Task: estimate the r2SCAN result for Hf2ZrTiO8 (P-42m) (+1% (001) biaxial strain) (remark: doubtful).
Answer: conduction-band effective mass 2.84 m_e

Task: estimate the HSE06+D3 result for C6H6In2F2O4 (P-1) (at 2 GPa).
Answer: conduction-band effective mass 0.87 m_e

Task: estimate the SG4 result for Li2Al2SeS3 (P1) (ordering with P1 symmetry, 58% of pairs unlike).
Answer: conduction-band effective mass 0.30 m_e

Task: estimate the PBEsol result for Y2CdS4 (Fd-3m) (on the lattice of Sc2CdS4).
Answer: conduction-band effective mass 0.22 m_e

Task: estimate the BEEF-vdW result for Mg2Sc2S3Te2 (P-3m1).
Answer: conduction-band effective mass 4.31 m_e

Task: estimate the mTASK result for MgMnSe2 (P-4m2).
Answer: conduction-band effective mass 0.22 m_e

Q: What does HSE06+D3 give for COSe (R3m)?
A: The conduction-band effective mass is 1.39 m_e.

Task: estimate the HSE06+D3 result for Ne (P63/mmc).
Answer: conduction-band effective mass 0.76 m_e
Experimentally, Ne (solid, Fm-3m) has an electron mass of 0.5 m_e (from Wannier series of CH3I impurity, impurity exciton spectra).

Q: What does r2SCAN give for Mg4Ge4Te3SSe4 (P1)?
A: The conduction-band effective mass is 0.33 m_e.

Task: estimate the EV93 result for La2Bi4O9 (C2).
Answer: conduction-band effective mass 1.54 m_e

Task: estimate the PBEsol+D3(BJ) result for SrCaO4 (C2/m) (remark: doubtful).
Answer: conduction-band effective mass 0.74 m_e

Q: What does PBEsol give for Na2CN2 (C2/m)?
A: The conduction-band effective mass is 0.70 m_e.

Task: estimate the PBEsol result for rutile SnO2 (P4_2/mnm).
Answer: conduction-band effective mass 0.18 m_e
In the lab, it shows an electron mass of 0.3 m_e (density-of-states).

Task: estimate the SCAN result for Ga4Se3S (Cm) (shear strain of +0.75% between the [010] and [100] directions) (remark: doubtful).
Answer: conduction-band effective mass 0.39 m_e

Task: estimate the r2SCAN result for ThSnSe3 (P21/m).
Answer: conduction-band effective mass 1.01 m_e

Q: What does PBEsol give for In2AlBN4 (Amm2)?
A: The conduction-band effective mass is 0.12 m_e.

Task: estimate the PBEsol result for tetragonal CsAuBr3 perovskite (I4/mmm) (-2.4% (001) biaxial strain).
Answer: conduction-band effective mass 0.11 m_e

Q: What does r2SCAN give for Mg2SiSe4 (P-3m1)?
A: The conduction-band effective mass is 0.23 m_e.

Task: estimate the mBJ result for RbAlSe2O8 (P-3m1) (at 16 GPa).
Answer: conduction-band effective mass 0.63 m_e

Task: estimate the rev-vdW-DF2 result for VNO5 (P4/nmm).
Answer: conduction-band effective mass 1.77 m_e

Q: What does PBEsol give for CdZrSi2O7 (C2) (-4.5% uniaxial strain along [100], other dimensions held)?
A: The conduction-band effective mass is 0.54 m_e.

Q: What does r2SCAN+rVV10 give for cinnabar-type HgSe (shear strain of +2.4% between the [11-20] and [1-100] directions)?
A: The conduction-band effective mass is 0.62 m_e.
Experiment gives unstrained HgSe (zinc blende, F-43m) an electron mass of 0.03 m_e.

Q: What does PBEsol give for Sr2Ca2Sb2S (I4/mmm)?
A: The conduction-band effective mass is 0.24 m_e.

Q: What does LDA give for KTl3I4 (Cmmm) (remark: doubtful)?
A: The conduction-band effective mass is 0.27 m_e.

Task: estimate the PBEsol result for Ta2SnO6 (C2/c) (-4.5% (010) biaxial strain) (remark: doubtful).
Answer: conduction-band effective mass 1.45 m_e

Q: What does r2SCAN+D3(BJ) give for C4Cl3CoO4Si (R3) (+1.5% strain along [11-20], no Poisson relaxation)?
A: The conduction-band effective mass is 7.12 m_e.

Q: What does rVV10 give for C7H3F2As (P2_1/m)?
A: The conduction-band effective mass is 2.62 m_e.

Q: What does LDA give for Ge3H12AlN (R3m) (remark: doubtful)?
A: The conduction-band effective mass is 0.77 m_e.

Task: estimate the LDA result for ZnTe (P6_422) (at 8 GPa).
Answer: conduction-band effective mass 0.23 m_e
Measurements on ZnTe (cubic, F-43m) at ambient pressure find an electron mass of 0.122 m_e.

Q: What does HSEsol give for SrGeF (R-3m)?
A: The conduction-band effective mass is 0.10 m_e.

Q: What does PBEsol give for Pb3SrTa2O9 (P-3m1)?
A: The conduction-band effective mass is 0.51 m_e.

Task: estimate the SG4 result for beta-cristobalite SiO2 (I-42d).
Answer: conduction-band effective mass 0.56 m_e
In experiments on SiO2 (amorphous), the electron mass is 0.5 m_e (film, tunnelling effective mass, thermally grown thin oxide, Fowler-Nordheim tunnelling).